First-principles data

Task: estimate the HSE06 hybrid DFT result for O4 Sr1 Ta1 Tl1 in P4/nmm.
Answer: volume 16.0 Å³ per atom

Q: What does GGA-PBE give for Mg2 Tm1 in P63/mmc?
A: The volume is 25.3 Å³ per atom.

Q: What does r2SCAN meta-GGA give for ScOs3B4 in P63/m?
A: The shear modulus is 141 GPa and the Young's modulus is 366 GPa.

Task: estimate the GGA-PBE result for Au3 Sr7 in P63mc.
Answer: density 5.15 g/cm³, energy above competing phases -5 meV/atom, cohesive energy 2.58 eV/atom and states at Fermi level 0.72 per eV per atom

Q: What does r2SCANh give for PbMg(CO3)2 in R32?
A: The calculated band gap is 5.29 eV.

Task: estimate the r2SCAN+U with independent particles and HSE06's gap result for Ni2 O7 P2 in P-31m (gap: HSE06, wavelength: 589, thickness: 500).
Answer: electronic permittivity by independent particles 2.81

Task: estimate the r2SCAN meta-GGA result for Li4FeH6 in Im-3m.
Answer: volume 8.6 Å³ per atom

Task: estimate the r2SCAN meta-GGA result for Ba2 H5 O9 P3 in P1 (non-spin-polarized).
Answer: density 3.26 g/cm³ and cohesive energy 4.76 eV/atom

Q: What does GGA-PBE give for AuCd-type MoPt?
A: The shear modulus is 138.7 GPa and the Young's modulus is 356 GPa.

Q: What does r2SCAN meta-GGA give for Th3PbN in Pm-3m?
A: The shear modulus is 30 GPa and the Young's modulus is 81 GPa.

Q: What does r2SCAN+rVV10 give for Nb1 O4 Tl1 in C2/c?
A: The shear modulus is 42 GPa and the Young's modulus is 114 GPa.

Q: What does r2SCAN+U give for Mn2 O6 Ru1 Sb1 in P1?
A: The calculated band gap is 0.68 eV.

Task: estimate the vdW-DF-cx result for Br1 N1 Th1 in P4/nmm.
Answer: density 8.73 g/cm³ and energy above competing phases -313 meV/atom

Task: estimate the r2SCAN+U+rVV10 result for MnVF8 in C2/m.
Answer: largest atomic moment 3.16 μB, magnetisation 0.00 T and lead of parallel spins over the best other order -4 meV per magnetic atom

Task: estimate the r2SCANh result for NaAl3P2S2 in P-4m2.
Answer: calculated least direct gap 2.98 eV, density 2.19 g/cm³ and energy above competing phases 41 meV/atom

Task: estimate the DD-RSH-CAM with spin-orbit coupling result for Ca1 I3 In1 in Cmcm.
Answer: calculated excess of the least direct gap over the band gap by DD-RSH-CAM 0.16 eV